First-principles data

- Pd1 Pt14 W1 in P4/mmm, neutral W-on-Pt antisite (site 2 of 5), 32-atom cell, from the pure elements: DFT-r2SCAN formation energy -0.1 eV
- Ge4 Ta3 Ti3 in C2, neutral missing Ti atom (site 1 of 2), 30-atom cell, from the pure elements: PET-OMat-S (machine-learned potential) formation energy 2.7 eV
- Mg1 O3 Sn2 in Pmmn, neutral native Mg interstitial, 24-atom cell, from the pure elements: rev-vdW-DF2 (remark: doubtful: it includes the strain energy of another functional's geometry) formation energy -0.8 eV
- Ge5 Se2 Sn3 Te6 in Cm, neutral missing Sn atom (site 3 of 3), 48-atom cell, from the pure elements: rev-vdW-DF2 (remark: doubtful: it includes the strain energy of another functional's geometry) formation energy 1.3 eV
- As3 In6 N1 P2 in P1, neutral missing P atom (site 2 of 2), 24-atom cell, from the pure elements: DFT-r2SCAN formation energy 2.4 eV
- zinc-blende AlAs in F-43m, neutral As interstitial, 32-atom cell, Al-rich: DFT-r2SCAN formation energy 5.1 eV
- Al2 N3 Sc1 in P3m1, neutral missing N atom (site 6 of 6), 48-atom cell, from the pure elements: SevenNet-0 (machine-learned potential) formation energy 4.7 eV
- PbPdF4 in I4/mcm, neutral Pd interstitial, 24-atom cell, from the pure elements: DFT-PBEsol formation energy 2.4 eV
- Fe1 Sc2 Si1 Sn1 in C2/m, neutral native Si interstitial, 30-atom cell, from the pure elements: DFT-PBEsol formation energy 1.0 eV
- Al2 Mg1 Pt9 in P4/mmm, neutral Mg-on-Pt antisite (site 2 of 4), 48-atom cell, from the pure elements: rev-vdW-DF2 (remark: doubtful: it includes the strain energy of another functional's geometry) formation energy -0.9 eV
- C3 N5 Ta3 W5 in Pm, neutral missing C atom (next to 3 Ta and 2 W), 32-atom cell, from the pure elements: DFT-PBEsol formation energy 0.9 eV
- BaMg2Ag4Zn in R-3m, neutral Mg-on-Ba antisite, 32-atom cell, from the pure elements: DFT-HSE06 (remark: doubtful: it includes the strain energy of another functional's geometry) formation energy 1.2 eV
- F5 Rb4 Tl1 in I4, neutral missing F atom (6-fold site), 40-atom cell, from the pure elements: DFT-HSE06 formation energy 5.6 eV
- Ti5Pt5Ge3Si2 in Imm2, neutral Pt-on-Si antisite, 30-atom cell, from the pure elements: PET-OMat-S (machine-learned potential) formation energy 2.0 eV
- P1 Ru1 Sr1 in P4/nmm, neutral missing P atom, 24-atom cell, from the pure elements: DFT-HSE06 (remark: doubtful: it includes the strain energy of another functional's geometry) formation energy 5.0 eV
- TaNbCo4 in P-6m2, neutral Ta vacancy, 36-atom cell, from the pure elements: r2SCAN+rVV10 formation energy 2.4 eV
- Ge1 K1 La1 S4 in P2₁, neutral Ge-on-S antisite (site 3 of 4), 28-atom cell, from the pure elements: mBEEF (remark: doubtful: it includes the strain energy of another functional's geometry) formation energy 4.2 eV
- In3Al3P2As4 in C222, neutral Al-on-In antisite (next to 2 As and 2 P), 24-atom cell, from the pure elements: DFT-r2SCAN formation energy -0.5 eV
- CaCo2SiGe in I4mm, neutral Ge vacancy, 25-atom cell, from the pure elements: DFT-r2SCAN formation energy 3.5 eV
- C1 Ge13 in I4̄m2, neutral missing Ge atom (site 6 of 7), 28-atom cell, C-rich: DFT-r2SCAN formation energy 2.8 eV
- Hf6 P1 Si2 in P31m, neutral missing Si atom, 54-atom cell, from the pure elements: PET-OMat-S (machine-learned potential) formation energy 3.3 eV
- zinc-blende MgS, neutral native S interstitial, 54-atom cell, Mg-rich: MACE-MPA-0 (machine-learned potential) formation energy 4.4 eV
- Au9Ag2Sn in P4/mmm, neutral Sn-on-Ag antisite, 24-atom cell, from the pure elements: DFT-PBEsol (remark: doubtful) formation energy 0.0 eV
- Ag6 Sr1 Zn6 in C2/m, neutral native Ag interstitial, 26-atom cell, from the pure elements: PET-OMAD-S (machine-learned potential) formation energy 1.9 eV
- O3 Ru1 Ti1 in R3̄, neutral missing Ru atom, 40-atom cell, from the pure elements: SevenNet-0 (machine-learned potential) (remark: doubtful: it relaxed to a cell whose proportions differ from the given one's by over 8%) formation energy -2.6 eV
- S2 Sn1 Sr1 in Pmn2₁, neutral missing S atom (next to 5 Sn and 1 Sr), 32-atom cell, from the pure elements: WC (remark: doubtful) formation energy 2.6 eV
- In3As2Sb in P63mc, neutral As vacancy (site 1 of 2), 36-atom cell, from the pure elements: PET-OMat-S (machine-learned potential) formation energy 2.0 eV
- Ba2Ga3Si in P-6m2, neutral Ga vacancy (site 1 of 3), 24-atom cell, from the pure elements: DFT-PBEsol (remark: doubtful) formation energy 1.5 eV
- NaBa3Ta2O9 in P-3m1, neutral Ba vacancy (site 1 of 2), 30-atom cell, from the pure elements: rMS-RPBEl (remark: doubtful: it includes the strain energy of another functional's geometry) formation energy 7.6 eV
- Ba2 Cu1 Ir1 O6 in I4/m, neutral H in an interstitial position, 30-atom cell, from the pure elements: DFT-r2SCAN (remark: not the ground state) formation energy -0.9 eV
- Al2 As4 Ga5 Sb3 in P1, neutral missing As atom (site 2 of 4), 42-atom cell, from the pure elements: DFT-PBEsol (remark: doubtful) formation energy 2.9 eV
- As4 Ga1 In3 in P3m1, neutral In-on-As antisite (site 1 of 4), 32-atom cell, from the pure elements: DFT-HSE06 (remark: doubtful: it includes the strain energy of another functional's geometry) formation energy 2.4 eV